First-principles data

Ir4AgB3 (Pmmm) was studied in r2SCAN meta-GGA, where its imaginary part of the interband dielectric function at 3 eV equals 15 and its imaginary part of the interband dielectric function at 5 eV equals 9.4.
NiRh3Pt4 (I4/mmm, no. 139) was studied in r2SCAN meta-GGA, where its G equals 107 GPa, its E-modulus equals 281 GPa, its Poisson's ratio ν equals 0.31, its D_calc equals 16.7 g/cm³, its bulk modulus (K) equals 250 GPa and its universal elastic anisotropy index equals 0.30.